First-principles data

| Formula | Symmetry | Case | Theory | Density of states within about 0.4 eV of the Fermi level [states/eV per atom] |
|---|---|---|---|---|
| C16 Al2Cu | - | Cu-site vanadium, 6.25% V doping | r²SCAN | 0.362 |
| orthorhombic IrTa | Pmma | Cu_Ir defect (site 1 of 2), 1/12 substitution | optB86b-vdW | 0.774 |